First-principles data

r2SCAN meta-GGA gives Cr$_2$PdPt$_5$ (Pbam) a Cr 3d PDOS at E$_F$ (states/eV/Cr atom) of 1.27, a Pd 4d PDOS at E$_F$ (states/eV/Pd atom) of 1.06 and a Pt 5d PDOS at E$_F$ (states/eV/Pt atom) of 1.14.
r2SCAN meta-GGA predicts that TiPdCu (I4mm) has a Ti 3d PDOS at E$_F$ (states/eV/Ti atom) of 0.98, a Pd 4d PDOS at E$_F$ (states/eV/Pd atom) of 0.15 and a Cu 3d PDOS at E$_F$ (states/eV/Cu atom) of 0.062.
r2SCAN meta-GGA gives YMnGa4 (Pmma) an Y 4d PDOS at E$_F$ (states/eV/Y atom) of 0.38, a Mn 3d PDOS at E$_F$ (states/eV/Mn atom) of 0.72, a Ga 4s PDOS at E$_F$ (states/eV/Ga atom) of 0.041 and a Ga 4p PDOS at E$_F$ (states/eV/Ga atom) of 0.18.
r2SCAN meta-GGA predicts that RhPd$_3$In$_4$ (P4/mmm) has a Rh 4d PDOS at E$_F$ (states/eV/Rh atom) of 0.80, a Pd 4d PDOS at E$_F$ (states/eV/Pd atom) of 0.19, an In 5s PDOS at E$_F$ (states/eV/In atom) of 0.060 and an In 5p PDOS at E$_F$ (states/eV/In atom) of 0.27.
r2SCAN meta-GGA gives YSc$_2$Mg$_5$ (I4/mmm) an Y 4d PDOS at E$_F$ (states/eV/Y atom) of 0.92 and a Sc 3d PDOS at E$_F$ (states/eV/Sc atom) of 1.02.
r2SCAN meta-GGA gives YTa$_2$Fe$_3$ (P4/mmm) an Y 4d PDOS at E$_F$ (states/eV/Y atom) of 0.39, a Ta 5d PDOS at E$_F$ (states/eV/Ta atom) of 0.23 and a Fe 3d PDOS at E$_F$ (states/eV/Fe atom) of 0.38.
r2SCAN+U+rVV10 gives Ag5MnCl8 (I-4) an Ag 4d PDOS at E$_F$ (states/eV/Ag atom) of 0.67, a Mn 3d PDOS at E$_F$ (states/eV/Mn atom) of 0.016 and a Cl 3p PDOS at E$_F$ (states/eV/Cl atom) of 0.49.
r2SCAN meta-GGA predicts that Y$_2$Pd$_2$Ge$_3$ (Cmcm) has an Y 4d PDOS at E$_F$ (states/eV/Y atom) of 0.59, a Pd 4d PDOS at E$_F$ (states/eV/Pd atom) of 0.34, a Ge 4s PDOS at E$_F$ (states/eV/Ge atom) of 0.018 and a Ge 4p PDOS at E$_F$ (states/eV/Ge atom) of 0.33.
r2SCAN meta-GGA gives Ag$_5$Au$_2$In (Pbam) an Ag 4d PDOS at E$_F$ (states/eV/Ag atom) of 0.042, an Au 5d PDOS at E$_F$ (states/eV/Au atom) of 0.069, an In 5s PDOS at E$_F$ (states/eV/In atom) of 0.12 and an In 5p PDOS at E$_F$ (states/eV/In atom) of 0.47.
r2SCAN meta-GGA gives AgZn2In2 (C2/c) an Ag 4d PDOS at E$_F$ (states/eV/Ag atom) of 0.044, a Zn 3d PDOS at E$_F$ (states/eV/Zn atom) of 0.009, an In 5s PDOS at E$_F$ (states/eV/In atom) of 0.11 and an In 5p PDOS at E$_F$ (states/eV/In atom) of 0.50.
r2SCAN meta-GGA gives MnFeAl4 (P4/mmm) a Mn 3d PDOS at E$_F$ (states/eV/Mn atom) of 0.56, a Fe 3d PDOS at E$_F$ (states/eV/Fe atom) of 0.15 and an Al 3p PDOS at E$_F$ (states/eV/Al atom) of 0.088.
r2SCAN+U predicts that Sr4NiRuO8 (Cmmm, No. 65) has a Sr 4d PDOS at E$_F$ (states/eV/Sr atom) of 0.009, a Ni 3d PDOS at E$_F$ (states/eV/Ni atom) of 0.070, a Ru 4d PDOS at E$_F$ (states/eV/Ru atom) of 0.35 and an O 2p PDOS at E$_F$ (states/eV/O atom) of 0.076.